| Compound | Symmetry | Case | Method | Remark | Result |
|---|---|---|---|---|---|
| Mo(CO)₆/amorphous InGaZnO₄ adsorption system with a bare substrate | - | coverage 0.86 per nm², intact | ωB97M-V//r2SCAN+rVV10 | not checked against measurements; one small patch, and a learned potential made the glass | adsorption energy (negative if bound) -1.10 eV |
| pristine Cu(111) | - | reaction Ru(EtCp)2 → C14H17Ru* + H* (by C-H scission; Ru(EtCp)2 = bis(ethylcyclopentadienyl)ruthenium) at a full inhibitor layer of diethyl sulfide (bound by Et2S → C4H9S* + ½ H2; 2.7 per nm²), less one molecule per cell,, 1.48 nm² cell | r2SCAN+rVV10 | not checked against measurements; the inhibitors move aside, over an unknown barrier | TS energy relative to separated reactants 0.29 eV; E_a from the adsorbed state 1.35 eV; transition-state destabilization by the inhibitor (positive if raised), inhibited minus uninhibited surface at their respective best sites 0.33 eV; energy of the adsorbed products relative to the separated reactants -0.61 eV |
| CH₂OH(ads) → CH₂(ads) + OH(ads) on Ru(0001) | - | - | rev-vdW-DF2 | not checked against measurements | reaction energy for separately adsorbed reactants and products -0.90 eV |
| decomposition of adsorbed cyclo[CH₂CH₂CH₂CHCHCH] to adsorbed 1,3-cyclohexadiene and adsorbed H on Mo(110) | - | chd: 1,3-cyclohexadiene | rev-vdW-DF2 | - | C–H distance in the transition state, breaking bond 1.50 Å; transition-state imaginary-mode wavenumber with immobile slab atoms, sign dropped 901 1/cm; net QTAIM charge on the adsorbate in the transition state -0.98 e; zero-point vibrational energy correction to the forward reaction barrier -0.13 eV |
| free pair of neutral carbon and iridium atoms | - | lowest electronic state found, head-on collision, by centre-of-mass energy | scalar-relativistic MP2 | not checked against measurements; lacks spin-orbit coupling, which matters here | distance of closest approach at 1 eV 1.245 Å; distance of closest approach at 3 eV 1.218 Å; distance of closest approach at 10 eV 1.144 Å; distance of closest approach at 30 eV 1.019 Å; distance of closest approach at 100 eV 0.833 Å |
| oxygen-vacancy–hydrogen complex near the amorphous SiO₂/amorphous InGaZnO₄ interface (model no. 2) | - | 2.1 Å into the amorphous InGaZnO4 from interface 2 | DFT (r2SCAN) | one site in one model; the passivant doesn't stay bonded at the defect; its depth differs with its charge; this method missed its lab check | d(O-H), q = +3 1.003 Å; harmonic ν(O-H) at charge state +3 2958 1/cm; anharmonic ν(O-H), q = +3 2514 1/cm; harmonic O–²H stretching frequency, charge state +3 2154 1/cm; O-D stretch frequency including anharmonicity, defect charge +3 1927 1/cm |
| an adlayer of dmap on Al-terminated θ-CuAl2(001) | - | 1.46 nm² cell, dmap: 1-dimethylamino-2-propoxide | optB88-vdW//rev-vdW-DF2 | not checked against measurements | adlayer energy of formation normalised per adsorbate, 0.7 adsorbates per nm², reference gases CH₄, H₂O, NH₃ and H₂ 1.87 eV; adlayer energy of formation normalised per adsorbate, 1.4 adsorbates per nm², reference gases CH₄, H₂O, NH₃ and H₂ 1.98 eV; adlayer energy of formation normalised per adsorbate, 2.1 adsorbates per nm², reference gases CH₄, H₂O, NH₃ and H₂ 2.16 eV; adlayer energy of formation normalised per adsorbate, 2.7 adsorbates per nm², reference gases CH₄, H₂O, NH₃ and H₂ 2.31 eV; adlayer energy of formation normalised per adsorbate, 3.4 adsorbates per nm², reference gases CH₄, H₂O, NH₃ and H₂ 2.57 eV; adlayer energy of formation normalised per adsorbate, 4.1 adsorbates per nm², reference gases CH₄, H₂O, NH₃ and H₂ 2.72 eV |
| α-cristobalite SiO2(101) with 4.9 single silanols per nm² | - | reaction O-AlMe2* + N2H4 → O-AlMe(NHNH2)* + CH4 (co-reactant's ligand exchange; following O-H* + AlMe3 → O-AlMe2* + CH4; the grafted Al is bonded to one O and one OH of the surface), 1.63 nm² cell | HSE06-D3(BJ)//r2SCAN+rVV10 | not checked against measurements | adsorption energy before reaction, E(adsorbed) − E(separated) -1.15 eV; ΔE_rxn from the separated reactants to the separated products, at the most favourable site found -1.39 eV; product-complex energy relative to the separated reactants (products adsorbed, not yet desorbed) -0.68 eV |
| gas-phase reaction Ti(C5Me5)(OiPr)3 → Ti(C5Me5)(OiPr)2 + OiPr | - | - | a collision-limit estimate on ωB97M(2)//PBE0-D3(BJ) | not checked against measurements | log10 of the upper limit to the high-pressure-limit rate constant (s⁻¹) at 200 °C -21.7; log10 of the upper limit to the high-pressure-limit rate constant (s⁻¹) at 300 °C -14.2; log10 of the upper limit to the high-pressure-limit rate constant (s⁻¹) at 400 °C -9.0 |
| one H2 molecule on free-standing graphene with a divacancy | - | in its physisorption well | r2SCAN+rVV10 | the molecule can also react with the sheet | centre-of-mass height above the mid-plane of the sheet 2.77 Å; lateral distance of the center of mass from the defect center 0.04 Å; acute angle between the molecule's axis and the sheet's normal 82 degrees; QTAIM charge of the molecule 0.00 e; minimum distance between H of the molecule and C of the sheet 3.06 Å; H-H bond length in the molecule 0.744 Å |
| fcc Ir | Fm-3m | Ag on Ir's site | DFT (PBEsol) | this method missed its lab check | isotropic elastic dipole (positive for lattice expansion) 4.9 eV |
| alpha-quartz GeO₂ | No. 152 | fluorine dopant on an oxygen site adjacent to the hydrogen interstitial, in its lowest form at each charge | DD-r2SCAN | not checked against measurements | Ω_rel at q = 0 13.4 Å3; formation energy sensitivity to equibiaxial tensile strain in the (001) plane for the defect with charge 0, ∂E_form/∂ε -29 meV/%; strain sensitivity of the defect formation energy under [100] uniaxial tensile stress, signed minimum over orientations (q = 0) -19 meV/%; strain derivative of the defect formation energy for uniaxial stress along [100] (tensile strain positive), charge state 0, maximum over defect orientations -1 meV/% |
| CH3OH adsorbed on Si-terminated tetragonal WSi2(112) | - | - | rev-vdW-DF2 | this method missed its lab check | adsorption energy E_ads (negative = bound) -0.72 eV; formation energy relative to CH₄(g), H₂O(g) and H₂(g) 0.46 eV |
| gas-phase dissociative electron attachment e⁻ + WCl5(OMe2) → WCl4(OMe2)⁻ + Cl | - | - | ωB97M-V//ωB97X-D3(BJ) | not checked against measurements; far from the other functionals | thermochemical threshold at 0 K 0.56 eV |
| one Nb atom on free-standing graphene with a divacancy whose 4 rim atoms are each terminated by one H | - | - | r2SCAN+rVV10 | this method missed its lab check | ΔE_TS for atom permeation, referenced to the gas-phase atom -1.82 eV; transition-state energy for passing through the sheet, relative to bulk Nb 4.95 eV; relative energy of the pass-through transition state (zero: adatom on pristine sheet) -0.57 eV |
| amorphous multicomponent oxide with In, Ga and Zn cations in a mole ratio of 4:2:3 | - | O atom (bonded to 1 In and 2 Ga; 3.24 Å from the defect) at interstitial H (charge +1; as a hydroxyl; nearest metals Zn at 2.4 Å, In at 2.5 Å, Zn at 2.6 Å, In at 2.7 Å and Ga at 3.0 Å) | LAK on r2SCAN geometries | such values missed their lab check; a learned potential made the glass | ¹⁷O quadrupolar coupling constant C_Q 4.72 MHz |